Simulation summary

At the rev-vdW-DF2 level, the band of the symmetric B-O stretch of OH bonded to B (mixed with the Si-O stretch of O bonded to B and Si; motion of the slab's own bonds; one mode per cell) at the reacting site before the step B-O-H* + Hf(NMe2)4 → B-O-Hf(NMe2)3* + HNMe2 (earlier: BCl3 binds at O-H and loses Cl as HCl, then H2O replaces the grafted group's Cl with OH, releasing HCl (twice)) on α-cristobalite SiO2(101) slab bearing 4.9 single silanols (≡Si-OH) per square nanometer of surface (lateral cell size 1.6 nm²) shows a mean length of the stretching bonds of 1.380 Å.
According to PBEsol, the band of the Al-Cl stretch of Cl bonded to Al (one mode per cell) at the reacting site before the step O-H* + O-AlCl2* → (O)2AlCl* + HCl (earlier: AlCl3 monomer binds at O-H and loses Cl as HCl) on amorphous InGaZnO4 with 6.9 OH per nm² (1.2 nm² cell) (remark: one small patch, and a learned potential made the glass; other bonds also changed, which the equation doesn't show) has a mean length of the stretching bonds of 2.103 Å.
According to rev-vdW-DF2, the band of the Mo-N stretch of N bonded to Mo and Si (mixed with the Si-N stretch of N bonded to Mo and Si; twist of NH2 bonded to two Si; one mode per cell) at the reacting site before the step N-MoF5* + NH3 → N-MoF4(NH2)* + HF (earlier: MoF6 binds at N-H and loses F as HF; one surface proton had also moved) on NH2/NH-terminated β-Si3N4(0001) (6.0 NH2 nm⁻², 6.0 NH nm⁻²) (lateral cell size 1.5 nm²) has a mean length of the stretching bonds of 1.783 Å.
At the r2SCAN+rVV10 level, the band of the antisymmetric Mo-N stretch of N bonded to two C and two Mo (mixed with the skeletal bend at N bonded to two C and two Mo; one mode per cell) at the reacting site before the step NMe2* → MeN=CH2* + H* (earlier: NMe2 is adsorbed alone) on bare Mo(110) (1.1 nm² cell) shows a mean length of the stretching bonds of 2.202 Å, a Cartesian force constant between the bond's two atoms (along the bond) of 5.6 eV/Å² and a share of the named motion in the band of 41 %.
According to r2SCAN+rVV10, the band of the Si-C stretch of CH3 bonded to Si (mixed with the wag of SiH2 bonded to C and Ge; one mode per cell) at the reacting site after the step SiH3CH3(g) → SiH2CH3* + H* (at two bonded surface atoms (bare Ge and bare Ge)) on otherwise H-terminated Si(110) (lateral cell size 1.3 nm²) (remark: the product may have lower forms) has a mean length of the stretching bonds of 1.871 Å, a Cartesian force constant between the bond's two atoms (along the bond) of 14.3 eV/Å² and a share of the named motion in the band of 68 %.
At the PBEsol level, the band of the Mo-O stretch of O bonded to three Hf and Mo (mixed with the Mo-O stretch of OH bonded to Hf and Mo; Hf-O stretch of O bonded to three Hf and Mo; one mode per cell) at the reacting site after the step O-MoF5* + H2O → O-MoF4(OH)* + HF (earlier: MoF6 binds at O-H and loses F as HF) on hydroxyl-terminated monoclinic HfO2(-111) with 2.3 terminal and 2.3 bridged OH per nm² (lateral cell size 1.3 nm²) (remark: other bonds also changed, which the equation doesn't show; the product may have lower forms) shows a mean length of the stretching bonds of 2.031 Å.
According to PBEsol, the band of the C-O stretch of O bonded to C and W (one mode per cell) at the reacting site after the step Mo(CO)6 → Mo(CO)5* + CO* on clean W(110) surface (lateral cell size 1.1 nm²) (remark: the product may have lower forms) has a mean length of the stretching bonds of 1.316 Å.
According to PBEsol, the band of the Zn-C stretch of CH2 bonded to C and Zn (one mode per cell) at the reacting site after the step ZnEt2 → ZnEt* + Et* on clean Ru(0001) surface (lateral cell size 1.0 nm²) (remark: the product may have lower forms) has a mean length of the stretching bonds of 1.957 Å.
According to r2SCAN+rVV10, the band of the C-C stretch of CH3 bonded to C (mixed with the N-C stretch of CH2 bonded to C and N; the 3rd highest in wavenumber of 3 such; one mode per cell) at the reacting site after the step Hf(NEtMe)4 → Hf(NEtMe)3* + NEtMe* on clean p(2×2)-reconstructed Ge(100) surface with asymmetric dimers (lateral cell size 1.3 nm²) (remark: the product may have lower forms) has a mean length of the stretching bonds of 1.527 Å, a Cartesian force constant between the bond's two atoms (along the bond) of 16.9 eV/Å² and a share of the named motion in the band of 37 %.